DFT results

Compound  System  Functional  Remark  log k (base 10, k in s⁻¹) for the surface reaction from the adsorbed state at 250 °C
a-SiO₂ slab with 4.1 surface OH per nm²  reaction [C2H3O2]* + HfCp(OMe)3 → OMe* + [C2H3O2]Hf(C5H5)(OMe)2 (HfCp(OMe)3 = (cyclopentadienyl)trimethoxohafnium) at a full inhibitor layer of acetic acid (bound by AcOH + OH* → C2H3O2* + H2O; 3.4 per nm²), less one molecule per cell,, 1.45 nm² cell, gas at 10 Pa  transition-state theory on ωB97M-V//r2SCAN+rVV10  not checked against measurements; one patch of a glass that a learned potential made; the slab has a lower form; with estimated vibrations  2.0
amorphous Si3N4 with 4.3 NH2 and 4.3 NH per nm²  reaction Hacac → acac* + H* (by O-H scission, opening one of the surface's Si-N bonds; Hacac = acetylacetone (enol)), 1.16 nm² cell, gas at 10 Pa  transition-state theory on ωB97M-V//r2SCAN+rVV10  r2SCAN+rVV10 missed its lab check on sticking probabilities; its edge-sharing tetrahedra may be unusually reactive; one patch of a glass that a learned potential made; the slab has a lower form; with estimated vibrations  8.6